Calculated properties

Ti3Mo3SiGe2 (P-62m) was studied in DFT (r2SCAN), where its volume per atom equals 15.4 Å3/atom.